## monoclinic ordered Si₀.₇₅Sn₀.₂₅ (space group Cm)
PBEsol results
lowest zone-centre optic mode frequency (negative when imaginary): 82.06 cm-1

## hexagonal Na₂Pt (space group P6₃/mmc), +1% biaxial strain in the (10-10) plane
MACE-MPA-0 (machine-learned potential) results
lowest zone-centre optic mode frequency (negative when imaginary): -33.45 cm-1

## wurtzite InSb (space group P63mc), -1.5% biaxial strain in the (0001) plane, other dimensions held
PBEsol results
lowest zone-centre optic mode frequency (negative when imaginary): 27.61 cm-1

## Cd2SiO4 (space group I4/mmm)
PBE results
lowest zone-centre optic mode frequency (negative when imaginary): 93.52 cm-1
one-third of the trace of the high-frequency dielectric tensor: 5.084

## ordered W₀.₅Mo₀.₅Te₂, 2D form
MACE-MPA-0 (machine-learned potential) results
lowest zone-centre optic mode frequency (negative when imaginary): 67.49 cm-1

## ZrS2 (space group P42/nmc)
PBEsol results
lowest zone-centre optic mode frequency (negative when imaginary): -47.73 cm-1

## tetragonal ordered KAgSe₀.₅Te₀.₅ (space group P4mm), +2% biaxial strain in the (001) plane, other dimensions held
PET-OMat-S (machine-learned potential) results
lowest zone-centre optic mode frequency (negative when imaginary): 13.63 cm-1

## PtGe2 (space group Pnnm)
PBEsol results
lowest zone-centre optic mode frequency (negative when imaginary): 65.83 cm-1

## cubic Mg₂Sn
PBEsol results
lowest zone-centre optic mode frequency (negative when imaginary): 191.9 cm-1

## hexagonal ordered In₀.₅Ga₀.₅S (space group P-6m2)
PBE+D3 results
lowest zone-centre optic mode frequency (negative when imaginary): 44.66 cm-1

## KBiTe2 (space group R-3m), +0.8% biaxial strain in the (0001) plane
r2SCAN results
lowest zone-centre optic mode frequency (negative when imaginary): 56.33 cm-1
one-third of the trace of the high-frequency dielectric tensor: 10.19
directionally averaged long-wavelength refractive index: 3.192

## tetragonal PbTiO₃, +0.8% biaxial strain in the (001) plane
PBEsol results
lowest zone-centre optic mode frequency (negative when imaginary): 77.51 cm-1
one-third of the trace of the high-frequency dielectric tensor: 7.352
directionally averaged long-wavelength refractive index: 2.712
experiment: unstrained PbTiO3 (P4mm): electronic permittivity 6.25; unstrained PbTiO3 (tetragonal, P4mm): refractive index 2.75 (at 589 nm)